Compound  Symmetry  System  Method  Remark  Result
Σ5 (310)[001] symmetric tilt grain boundary in CsCl-type RuAl  -  -  r²SCAN  not checked against measurements  grain boundary energy per unit area 1.424 J/m^2; excess volume per unit area 0.25 angstrom
polar orthorhombic (Pca21) HfO2 with Sc on 18.8% of the cation sites and compensating vacancies on 4.69% of the O sites  -  stress-free, one quasi-random Hf26Sc6O61 cell, single domain, axis 1 the long one and 3 along the polarization as counted from fluorite  GGA-PBEsol  not checked against measurements; the polar phase is strongly distorted; a more distorted form of the stress-free polar phase is lower; functionals disagree widely  d33 piezoelectric coefficient 1.7 pm/V; thin-film piezoelectric coefficient d33,f along c, substrate-clamped 1.42 pm/V
bare (100) face of TiN  -  surface Ti atom (bonded to 5 N, and to F of the adsorbate; 0.1 Å below the adsorbate-free surface's top heavy atom; one of 4 alike) beside intact adsorbed HfF4, at a coverage of 0.86/nm²  RPBE ΔSCF on r²SCAN+rVV10 geometries  its lab check passed, but had no case like this; its calibration, in a metal, may not carry over  Ti 2p3/2 core-level binding energy (CLBE, Fermi-level reference, aligned to one measured peak) 454.80 eV
bis(N,N'-diisopropylacetamidinato)nickel adsorbed on bare Cu(111)  -  molecular adsorption, coverage 0.67 nm⁻²  r²SCAN+rVV10  this method missed its lab check  adsorption energy, defined as E(adsorbate/surface) − E(surface) − E(free adsorbate) -2.23 eV
In4La3Ge  I4/mcm, no. 140  geometry optimized at the r²SCAN level  HSE  -  ballistic conductance per unit area across the (001) plane 0.226 ×10¹⁵ S/m²; ballistic conductance per unit area across the (100) plane 0.262 ×10¹⁵ S/m²; ballistic conductance per unit area across the (110) plane 0.256 ×10¹⁵ S/m²; ballistic conductance per unit area across the (101) plane 0.253 ×10¹⁵ S/m²; ballistic conductance per unit area across the (111) plane 0.250 ×10¹⁵ S/m²
interstitial Rb atom in OSG (SiCOH) with two methyl groups per three Si atoms  -  net charge +1, mean of the cells  r²SCAN  the glass is a bond-switching model  Bader charge on the rubidium (Rb) atom at the migration transition state 0.92 e; total magnetic moment at the transition state of migration 0 μB; nearest-neighbor distance of Rb at the transition state of migration 2.73 angstrom; elastic strain energy of the glass network at the migration transition state 0.49 eV
diamond cubic elemental silicon  Fd-3m, no. 227  monovacancy next to a substitutional As atom, charge 0, spin 1/2, about Cs symmetry, nucleus: Si with 4 Si at 2.36 Å, 3.82 Å from the atom with the most spin  r²SCAN on HSE06 geometries  -  ∫(ρ↑ − ρ↓) dV over the atom's Voronoi cell 0.037 electrons
gas-phase abstraction pathway from SiH3N(CH3)2 + OH to SiH2N(CH3)2 + H2O  -  -  transition-state theory with Eckart tunneling on PBE0-D3(BJ)//ωB97X-D3(BJ)  overstated, as the saddle lies below the reactants  log10 of the bimolecular rate constant in cm³/(molecule·s) at 100 °C (high-pressure limit) -10.7; log10 of the bimolecular rate constant in cm³/(molecule·s) at 200 °C (high-pressure limit) -11.1; log10 of the bimolecular rate constant in cm³/(molecule·s) at 300 °C (high-pressure limit) -11.3; log10 of the bimolecular rate constant in cm³/(molecule·s) at 400 °C (high-pressure limit) -11.4
the reaction O2* → 2 O* on Ru(0001) precovered with 5.9 O per nm²  -  1.02 nm² cell  optB88-vdW//rev-vdW-DF2  the same calculation in rev-vdW-DF2 missed its lab check on clean surfaces' barriers; no saddle, as the path falls straight to the products; the top lies below the separated reactants or products  activation energy along the proposed path, from the adsorbed reactant -0.04 eV; peak energy of the proposed pathway relative to the adsorbed products at infinite separation 2.74 eV
polar orthorhombic (Pca21) ZrO2 with Si on 12.5% of the cation sites, with the dopants filling adjacent cation planes in turn, normal to the polar phase's a axis  -  stress-free, Zr28Si4O64 cell  r²SCAN+rVV10  -  average effective coordination number of Si 5.1; average bond length of Si 1.773 angstrom; average effective coordination number of Zr 6.5; average bond length of Zr 2.136 angstrom; average effective coordination number of O 2.9; average bond length of O 2.049 angstrom
V_O in TiN(001)/a-ZrO2/TiN(001) with 5.2 additional O/nm²  -  N = 8.6×10¹³ cm⁻², 1.9 Å from the electrode's outermost plane at interface 1, site with 1 Ti and 2 Zr bonds  GGA-PBEsol  one site in one model; only metastable here; includes a wider rearrangement of the stack; not checked against measurements  E^f at E_F of the metal electrode, vs. O2 molecules 5.09 eV; energy change for transferring the O from this site into the electrode in place of an inner N, which shifts towards or into the interface (negative when favourable) 4.67 eV; gettering energy of this site's O at pre-existing N vacancies in the electrode (negative = favorable) 0.70 eV; energy to move O from this site to the nearer interface (negative if favorable) 4.07 eV
4H-carborundum  -  F at the C position, 4H stacking, hexagonal C position, Q = +1, F relaxed off-centre, free-carrier scattering not included, N_def = 1·10²⁰ cm⁻³, orientation-averaged  PBEsol (partly with r²SCAN force constants) + T-matrix and Boltzmann transport  the same calculation in r2SCAN missed its lab check on dopants that give free carriers; the defect's scattering is probably a little low; from a small supercell, whose images affect the defect strongly; rough, as an atom is too loosely held to be harmonic  lattice thermal conductivity (LTC) at T = 200 K 202 W/mK; lattice thermal conductivity (LTC) at T = 400 K 106 W/mK; lattice thermal conductivity (LTC) at T = 600 K 75.9 W/mK